DFT results

## the reaction CH2CHC(C)O* + O* → CHCHC(C)O* + OH* on Ru(10-15)
harmonic transition-state theory on rev-vdW-DF2 results
remark: this method missed its lab check on barriers
log10 of the forward reaction rate per site in s⁻¹ at unit coverages and 200 °C: -4.3
log10 of the forward reaction rate per site in s⁻¹ at unit coverages and 300 °C: -1.3
log10 of the forward reaction rate per site in s⁻¹ at unit coverages and 400 °C: 0.8
log10 of the reverse rate constant in s⁻¹ at 300 °C, per site at unit coverages: 2.0

## Mo(C2H5)F* → MoF* + C2H5* on Mo(110)
harmonic transition-state theory on rev-vdW-DF2 results
remark: this method missed its lab check on barriers
lg(k_fwd/s⁻¹) at 200 °C: 6.8
lg(k_fwd/s⁻¹) at 300 °C: 7.9
lg(k_fwd/s⁻¹) at 400 °C: 8.7
log10 of the reverse rate constant in s⁻¹ at 300 °C, per site at unit coverages: 7.7